{"formula": "diamond cubic elemental silicon", "sg": "Fd-3m", "case": "N-N pair (N_i–N_i), charge 0, C2h symmetry, local vibrational mode: the 7th highest of 8, mostly of atoms other than the defect's N and N", "xc": "r²SCAN", "harmonic wavenumber [cm-1]": 548, "harmonic wavenumber (¹⁵N in place of ¹⁴N at both of the defect's N) [cm-1]": 547}
{"formula": "α-cristobalite SiO2(101) with a single-silanol density of 4.9 nm⁻²", "case": "band of the O-H stretch of OH bonded to Si (2 modes per cell) at the reacting site before the step O-H* + SiMe2(NMe2)2 → O-SiMe2(NMe2)* + HNMe2, computational cell 1.6 nm² in area", "xc": "GGA-PBEsol", "remark": "such values missed their lab check in r2SCAN+rVV10", "harmonic wavenumber (intensity-weighted mean) [cm-1]": 3588}